Calculated properties

Crystal	Symmetry	Case	Method	Result
RbAcPdO3	C2/m	-	DFT-r2SCAN	volume per atom 17.8 Å³ per atom
C12H14O2	P-1	-	r2SCAN+rVV10	volume per atom 8.0 Å³ per atom
Gd4C2Cl3	Pnma	-	DFT-r2SCAN	Gd 5d PDOS at EF (states/eV/Gd atom) 0.42; Gd 4f PDOS at EF (states/eV/Gd atom) 0.009; C 2p PDOS at EF (states/eV/C atom) 0.050; Cl 3p PDOS at EF (states/eV/Cl atom) 0.022
Mg2NiIrAs2	Ibam	-	DFT-r2SCAN	maximum ρλ over the transport axes 30.9 ×10⁻¹⁶ Ω m²
Y2CuZn4Al3	P-4m2	-	DFT-r2SCAN	L* 76; a* (CIELAB colour) 0.00; CIELAB b* (+ yellow, − blue) 1; chroma C* 1
YNiZn3	P21/m	-	DFT-r2SCAN	absorption cross section per unit volume of a small sphere in water from 400 to 700 nm 23 μm²/μm³; absorption cross section per unit volume of a small sphere in water from 700 to 1350 nm 3.9 μm²/μm³
NaPu2F7	R-3m	-	DFT-r2SCAN	E_form -3.88 eV atom⁻¹
SrGa2S4	Fddd	-	DFT-r2SCAN	volume per atom 23.7 Å³ per atom
PbSe3	P21/m	-	r2SCAN+rVV10	average QTAIM charge of Pb 0.88 e; average QTAIM charge of Se -0.29 e
Al5C3N	P63/mmc	-	DFT-r2SCAN	Al 3p electron count per atom (filled states) 1.3; occupied Al 3p band center relative to the valence band maximum -5.52 eV; C 2p electron count per atom (filled states) 3.9; occupied C 2p band center relative to the valence band maximum -2.63 eV; N 2p electron count per atom (filled states) 4.6; occupied N 2p band center relative to the valence band maximum -4.57 eV
Tl3PaGe2Te6	C2/m	-	r2SCAN+rVV10	electron effective mass for density of states calculations 11 m_e; NC (300 K) 8.6e+20 cm⁻³; spacing of the two lowest CBs 0.01 eV; mh* 0.67 m_e; DOS effective mass m*_DOS (holes) 0.68 m_e; effective valence band density of states (300 K) 1.4e+19 cm⁻³
Hf2AuAl	Amm2	-	DFT-r2SCAN	L* 72; a* (CIELAB colour) 4; CIELAB b* (+ yellow, − blue) 3; chroma C* 5
Y5Ni2Sb	I4/mcm	-	DFT-r2SCAN	optical dielectric constant (real part, 633 nm) -2.2; imaginary part of the dielectric function at 633 nm 16
Cu2Ag7	I4/mmm	-	DFT-r2SCAN	E_form 0.06 eV atom⁻¹
Ba3Sn2VO9	C2/m	-	r2SCAN+U	∂Eg/∂p -8.1 meV/GPa; computed bandgap volume deformation potential αV 1.30 eV; computed volume deformation potential of the minimum direct band gap 1.36 eV; volume dependence of the magnetic moment, ∂ln m/∂ln V 0.57; bulk modulus 160 GPa
YIrGe2	Immm	-	DFT-r2SCAN	modulus of rigidity (G) 60.4 GPa; E-modulus 157 GPa; Poisson's ratio σ 0.30; density 9.34 g/cm³; bulk modulus 133 GPa; universal anisotropy index A^U 0.52
Y6PtSe3S2	C2/m	-	DFT-r2SCAN	optical dielectric constant (real part, 633 nm) -2.9; imaginary part of the dielectric function at 633 nm 6.9
Cs2PoI4	I4/mmm	-	DFT-HSE06	computed electronic band gap 2.28 eV
CrPSe3	Pnma	-	r2SCAN+rVV10	computed electronic band gap 0.48 eV
CoPdSb6	C2/m	-	r2SCAN+rVV10	N(EF) with SOC 0.41 per eV per atom
CsB9H14	P-1	-	DFT-r2SCAN	cesium electric field gradient (Vzz) 2.80 ×10²¹ V/m²; (Vxx − Vyy)/Vzz at the Cs site 0.25; size of the Cs NMR quadrupolar coupling CQ 0.232 MHz; Cs NQR frequency ν_NQR (highest line) 0.049 MHz
Ti2Mo4Ge3C3	C2/c	-	DFT-r2SCAN	mean atoms-in-molecules (AIM) basin volume for Ti 9.0 Å^3; mean atoms-in-molecules (AIM) basin volume for Mo 13.3 Å^3; mean atoms-in-molecules (AIM) basin volume for Ge 18.7 Å^3; mean atoms-in-molecules (AIM) basin volume for C 10.5 Å^3
Ti5Ni4Ir	P4/mmm	-	DFT-r2SCAN	E_form -0.46 eV atom⁻¹
Hf2MnZn6	P-3m1	-	DFT-r2SCAN	N(EF) with SOC 0.53 per eV per atom; E_coh with spin-orbit coupling 2.86 eV atom⁻¹
Ba2ZnSbS5	Cmc21	-	r2SCAN+rVV10	maximum ρλ over the transport axes 80.0 ×10⁻¹⁶ Ω m²
RbZnNpS3	Cmcm	-	r2SCAN+rVV10	rubidium electric field gradient (Vzz) 1.04 ×10²¹ V/m²; (Vxx − Vyy)/Vzz at the Rb site 0.88; size of the Rb NMR quadrupolar coupling CQ 3.35 MHz; Rb NQR frequency ν_NQR (highest line) 1.88 MHz; zinc electric field gradient (Vzz) -5.09 ×10²¹ V/m²; (Vxx − Vyy)/Vzz at the Zn site 0.17
YIr3B	Pm-3m	-	DFT-r2SCAN	N(EF) with SOC 0.48 per eV per atom; E_coh with spin-orbit coupling 6.54 eV atom⁻¹
Ca2LaAgS4	P2/m	-	DFT-HSE06	computed direct band gap 2.47 eV; computed band gap including spin-orbit coupling 2.13 eV
Ba2UOsO8	P-1	189Os Mössbauer resonance	DFT-r2SCAN	δ(Os) relative to the ¹⁸⁹Ir source -0.97 mm/s
C12H11Cl2HgNOS	P-1	-	DFT-HSE06	computed electronic band gap 3.63 eV
Ba2RhC2	P-3m1	-	DFT-r2SCAN	average QTAIM charge of Ba 1.19 e; average QTAIM charge of Rh -0.74 e; average QTAIM charge of C -0.82 e
Ca2Rh2Zn15	R-3m	-	DFT-r2SCAN	hyperbolic window width 0.00 eV; average interband dielectric loss factor ε″ over the 800–2500 nm band 66